Within r²SCAN + a Boltzmann size-effect model, InCu4Mg (F-43m) (monocrystalline with (111) top facet, current flow in the plane of that facet and normal to [10-1], zero surface specularity) (remark: not checked against measurements; its bulk resistivity comes from a calculation that missed its lab check) is found to have a line resistivity at 295 K (5 nm CD, aspect ratio 1) of 27.6 μΩ·cm, a line resistivity at 295 K (10 nm CD, aspect ratio 1) of 18.0 μΩ·cm and a line resistivity at 295 K (20 nm CD, aspect ratio 1) of 13.2 μΩ·cm.

Within RPBE + a Boltzmann size-effect model, L10 ZnPt (Fuchs–Sondheimer p = 0, no grain-boundary scattering, averaged over orientations) (remark: not checked against measurements; its bulk resistivity comes from a calculation that missed its lab check) is found to have a line resistivity at 295 K (5 nm CD, aspect ratio 1) of 25.9 μΩ·cm, a line resistivity at 295 K (10 nm CD, aspect ratio 1) of 15.0 μΩ·cm, a line resistivity at 295 K (20 nm CD, aspect ratio 1) of 9.34 μΩ·cm and a line resistivity at 295 K (50 nm CD, aspect ratio 1) of 5.87 μΩ·cm.

Within r²SCAN + a Boltzmann size-effect model, ZrCo2Si2 (I4/mmm) (averaged over orientations, single crystal with fully diffuse surfaces) (remark: not checked against measurements; its bulk resistivity comes from a calculation that missed its lab check) is found to have a line resistivity at 295 K (5 nm CD, aspect ratio 1) of 42.7 μΩ·cm, a line resistivity at 295 K (10 nm CD, aspect ratio 1) of 28.2 μΩ·cm, a line resistivity at 295 K (20 nm CD, aspect ratio 1) of 20.9 μΩ·cm and a line resistivity at 295 K (50 nm CD, aspect ratio 1) of 16.5 μΩ·cm.

Within r²SCAN + a Boltzmann size-effect model, cubic zirconium trialuminide (single-crystalline, (001) top surface, I ∥ [100], specularity parameter p = 0 at all surfaces) (remark: not checked against measurements; its bulk resistivity comes from a calculation that missed its lab check) is found to have a line resistivity at 295 K (5 nm CD, aspect ratio 1) of 29.1 μΩ·cm, a line resistivity at 295 K (10 nm CD, aspect ratio 1) of 19.4 μΩ·cm and a line resistivity at 295 K (20 nm CD, aspect ratio 1) of 14.4 μΩ·cm.

Within r²SCAN + a Boltzmann size-effect model, V3B2 (P4/mbm) (single-crystalline, (111) top surface, I ∥ [10-1], specularity parameter p = 0 at all surfaces) (remark: not checked against measurements; its bulk resistivity comes from a calculation that missed its lab check) is found to have a line resistivity at 295 K (5 nm CD, aspect ratio 1) of 43.0 μΩ·cm, a line resistivity at 295 K (10 nm CD, aspect ratio 1) of 26.8 μΩ·cm and a line resistivity at 295 K (20 nm CD, aspect ratio 1) of 18.5 μΩ·cm.

Rh3Sc (Pm-3m) (monocrystalline with (110) top facet, current flow in the plane of that facet and normal to [001], zero surface specularity) was studied in r²SCAN + a Boltzmann size-effect model (remark: not checked against measurements; its bulk resistivity comes from a calculation that missed its lab check), where its line resistivity at 295 K (5 nm CD, aspect ratio 1) equals 29.1 μΩ·cm, its line resistivity at 295 K (10 nm CD, aspect ratio 1) equals 21.6 μΩ·cm and its line resistivity at 295 K (20 nm CD, aspect ratio 1) equals 17.8 μΩ·cm.

Within r²SCAN + a Boltzmann size-effect model, body-centered cubic molybdenum (single-crystalline, (110) top surface, I ∥ [1-11], specularity parameter p = 0 at all surfaces) (remark: not checked against measurements) is found to have a line resistivity at 295 K (5 nm CD, aspect ratio 1) of 13.7 μΩ·cm, a line resistivity at 295 K (10 nm CD, aspect ratio 1) of 10.0 μΩ·cm and a line resistivity at 295 K (20 nm CD, aspect ratio 1) of 7.80 μΩ·cm.

CrB-type YSi (Cmcm) ((010) top surface, current in that plane and perpendicular to [001], single crystal with fully diffuse surfaces) was studied in r²SCAN + a Boltzmann size-effect model (remark: not checked against measurements; its bulk resistivity comes from a calculation that missed its lab check), where its line resistivity at 295 K (5 nm CD, aspect ratio 1) equals 223 μΩ·cm, its line resistivity at 295 K (10 nm CD, aspect ratio 1) equals 146 μΩ·cm and its line resistivity at 295 K (20 nm CD, aspect ratio 1) equals 108 μΩ·cm.

Within r²SCAN + a Boltzmann size-effect model, D022-TiGa3 (I4/mmm) ((001) top surface, current along [100], single crystal with fully diffuse surfaces) (remark: not checked against measurements; its bulk resistivity comes from a calculation that missed its lab check) is found to have a line resistivity at 295 K (5 nm CD, aspect ratio 1) of 45.0 μΩ·cm, a line resistivity at 295 K (10 nm CD, aspect ratio 1) of 27.8 μΩ·cm and a line resistivity at 295 K (20 nm CD, aspect ratio 1) of 19.2 μΩ·cm.

Within r²SCAN + SOC + a Boltzmann size-effect model, half-Heusler NiMgSb (Fuchs–Sondheimer p = 0, no grain-boundary scattering, averaged over orientations) (remark: not checked against measurements; its bulk resistivity comes from a calculation that missed its lab check) is found to have a line resistivity at 295 K (5 nm CD, aspect ratio 1) of 30.2 μΩ·cm, a line resistivity at 295 K (10 nm CD, aspect ratio 1) of 19.5 μΩ·cm, a line resistivity at 295 K (20 nm CD, aspect ratio 1) of 14.1 μΩ·cm and a line resistivity at 295 K (50 nm CD, aspect ratio 1) of 10.8 μΩ·cm.

Within r²SCAN + a Boltzmann size-effect model, niobium monosulfide (P-6m2) (monocrystalline with (0001) top facet, current flow in the plane of that facet and normal to [11-20], zero surface specularity) (remark: not checked against measurements; its bulk resistivity comes from a calculation that missed its lab check) is found to have a line resistivity at 295 K (5 nm CD, aspect ratio 1) of 43.2 μΩ·cm, a line resistivity at 295 K (10 nm CD, aspect ratio 1) of 32.8 μΩ·cm and a line resistivity at 295 K (20 nm CD, aspect ratio 1) of 27.7 μΩ·cm.

B2 IrAl (Pm-3m) (averaged over orientations, single crystal with fully diffuse surfaces) was studied in RPBE + a Boltzmann size-effect model (remark: not checked against measurements; its bulk resistivity comes from a calculation that missed its lab check), where its line resistivity at 295 K (5 nm CD, aspect ratio 1) equals 51.6 μΩ·cm, its line resistivity at 295 K (10 nm CD, aspect ratio 1) equals 29.4 μΩ·cm, its line resistivity at 295 K (20 nm CD, aspect ratio 1) equals 17.6 μΩ·cm and its line resistivity at 295 K (50 nm CD, aspect ratio 1) equals 9.81 μΩ·cm.

ScCo2Si2 (I4/mmm) ((001) top surface, current along [100], single crystal with fully diffuse surfaces) was studied in r²SCAN + a Boltzmann size-effect model (remark: not checked against measurements; its bulk resistivity comes from a calculation that missed its lab check), where its line resistivity at 295 K (5 nm CD, aspect ratio 1) equals 57.9 μΩ·cm, its line resistivity at 295 K (10 nm CD, aspect ratio 1) equals 38.6 μΩ·cm and its line resistivity at 295 K (20 nm CD, aspect ratio 1) equals 28.4 μΩ·cm.

Li2PdGa (F-43m) ((111) top surface, current along [10-1], single crystal with fully diffuse surfaces) was studied in r²SCAN + a Boltzmann size-effect model (remark: not checked against measurements; its bulk resistivity comes from a calculation that missed its lab check), where its line resistivity at 295 K (5 nm CD, aspect ratio 1) equals 25.1 μΩ·cm, its line resistivity at 295 K (10 nm CD, aspect ratio 1) equals 16.7 μΩ·cm and its line resistivity at 295 K (20 nm CD, aspect ratio 1) equals 12.5 μΩ·cm.

Within r²SCAN + a Boltzmann size-effect model, Heusler InNi2Mg (monocrystalline with (111) top facet, current flow in the plane of that facet and normal to [10-1], zero surface specularity) (remark: not checked against measurements; its bulk resistivity comes from a calculation that missed its lab check) is found to have a line resistivity at 295 K (5 nm CD, aspect ratio 1) of 21.4 μΩ·cm, a line resistivity at 295 K (10 nm CD, aspect ratio 1) of 14.1 μΩ·cm and a line resistivity at 295 K (20 nm CD, aspect ratio 1) of 10.3 μΩ·cm.

Cu2Sc (I4/mmm) (single-crystalline, (111) top surface, I ∥ [1-10], specularity parameter p = 0 at all surfaces) was studied in r²SCAN + a Boltzmann size-effect model (remark: not checked against measurements; its bulk resistivity comes from a calculation that missed its lab check), where its line resistivity at 295 K (5 nm CD, aspect ratio 1) equals 40.9 μΩ·cm, its line resistivity at 295 K (10 nm CD, aspect ratio 1) equals 26.1 μΩ·cm and its line resistivity at 295 K (20 nm CD, aspect ratio 1) equals 18.7 μΩ·cm.

CuPt7 (Fm-3m) (single-crystalline, (001) top surface, I ∥ [110], specularity parameter p = 0 at all surfaces) was studied in r²SCAN + a Boltzmann size-effect model (remark: not checked against measurements; its bulk resistivity comes from a calculation that missed its lab check), where its line resistivity at 295 K (5 nm CD, aspect ratio 1) equals 17.7 μΩ·cm, its line resistivity at 295 K (10 nm CD, aspect ratio 1) equals 14.1 μΩ·cm and its line resistivity at 295 K (20 nm CD, aspect ratio 1) equals 12.0 μΩ·cm.

Within r²SCAN + a Boltzmann size-effect model, δ-Ni2Al3 (P-3m1) ((10-11) top surface, current in that plane and perpendicular to [-12-10], single crystal with fully diffuse surfaces) (remark: not checked against measurements; its bulk resistivity comes from a calculation that missed its lab check) is found to have a line resistivity at 295 K (5 nm CD, aspect ratio 1) of 48.0 μΩ·cm, a line resistivity at 295 K (10 nm CD, aspect ratio 1) of 26.8 μΩ·cm and a line resistivity at 295 K (20 nm CD, aspect ratio 1) of 16.1 μΩ·cm.

Within r²SCAN + a Boltzmann size-effect model, L12 Mg3In (Pm-3m) ((110) top surface, current in that plane and perpendicular to [001], single crystal with fully diffuse surfaces) (remark: not checked against measurements; its bulk resistivity comes from a calculation that missed its lab check) is found to have a line resistivity at 295 K (5 nm CD, aspect ratio 1) of 22.7 μΩ·cm, a line resistivity at 295 K (10 nm CD, aspect ratio 1) of 14.8 μΩ·cm and a line resistivity at 295 K (20 nm CD, aspect ratio 1) of 10.5 μΩ·cm.

NiAs-type nickel bismuthide (monocrystalline with (10-10) top facet, current flow in the plane of that facet and normal to [-12-10], zero surface specularity) was studied in r²SCAN + a Boltzmann size-effect model (remark: not checked against measurements; its bulk resistivity comes from a calculation that missed its lab check), where its line resistivity at 295 K (5 nm CD, aspect ratio 1) equals 39.8 μΩ·cm, its line resistivity at 295 K (10 nm CD, aspect ratio 1) equals 26.2 μΩ·cm and its line resistivity at 295 K (20 nm CD, aspect ratio 1) equals 18.9 μΩ·cm.

beta-WB (Cmcm) (averaged over orientations, single crystal with fully diffuse surfaces) was studied in r²SCAN + SOC + a Boltzmann size-effect model (remark: not checked against measurements; its bulk resistivity comes from a calculation that missed its lab check), where its line resistivity at 295 K (5 nm CD, aspect ratio 1) equals 30.5 μΩ·cm, its line resistivity at 295 K (10 nm CD, aspect ratio 1) equals 22.5 μΩ·cm, its line resistivity at 295 K (20 nm CD, aspect ratio 1) equals 18.5 μΩ·cm and its line resistivity at 295 K (50 nm CD, aspect ratio 1) equals 16.3 μΩ·cm.

anti-rutile dititanium nitride (monocrystalline with (100) top facet, current flow in the plane of that facet and normal to [001], zero surface specularity) was studied in r²SCAN + a Boltzmann size-effect model (remark: not checked against measurements; its bulk resistivity comes from a calculation that missed its lab check), where its line resistivity at 295 K (5 nm CD, aspect ratio 1) equals 79.2 μΩ·cm, its line resistivity at 295 K (10 nm CD, aspect ratio 1) equals 57.6 μΩ·cm and its line resistivity at 295 K (20 nm CD, aspect ratio 1) equals 47.0 μΩ·cm.

InPd3 (Pm-3m) (Fuchs–Sondheimer p = 0, no grain-boundary scattering, averaged over orientations) was studied in RPBE + a Boltzmann size-effect model (remark: not checked against measurements; its bulk resistivity comes from a calculation that missed its lab check), where its line resistivity at 295 K (5 nm CD, aspect ratio 1) equals 34.6 μΩ·cm, its line resistivity at 295 K (10 nm CD, aspect ratio 1) equals 23.6 μΩ·cm, its line resistivity at 295 K (20 nm CD, aspect ratio 1) equals 17.8 μΩ·cm and its line resistivity at 295 K (50 nm CD, aspect ratio 1) equals 14.3 μΩ·cm.

L10 GaTi (P4/mmm) (single-crystalline, (001) top surface, I ∥ [100], specularity parameter p = 0 at all surfaces) was studied in r²SCAN + a Boltzmann size-effect model (remark: not checked against measurements; its bulk resistivity comes from a calculation that missed its lab check), where its line resistivity at 295 K (5 nm CD, aspect ratio 1) equals 21.3 μΩ·cm, its line resistivity at 295 K (10 nm CD, aspect ratio 1) equals 16.7 μΩ·cm and its line resistivity at 295 K (20 nm CD, aspect ratio 1) equals 14.3 μΩ·cm.